{"formula": "YN", "sg": "Fm-3m", "case": "(001) surface, 12.1 Å film", "xc": "DFT-PBEsol", "conduction band minimum below the vacuum level [eV]": 3.16}
{"formula": "trigonal Sn2GeSe6", "sg": "P-31m", "case": "freestanding sheet, 2-layer-thick film", "xc": "r²SCAN+D3(BJ)", "conduction band minimum below the vacuum level [eV]": 5.45}
{"formula": "InGaSe2", "sg": "R3m", "case": "sheet, 2 layers", "xc": "r²SCAN+D3(BJ)", "remark": "doubtful", "conduction band minimum below the vacuum level [eV]": 4.64}
{"formula": "CuPt-ordered InGaAs2", "sg": "R3m", "case": "(11-20) surface, 10.6 Å film", "xc": "DFT (LDA)", "conduction band minimum below the vacuum level [eV]": 4.23}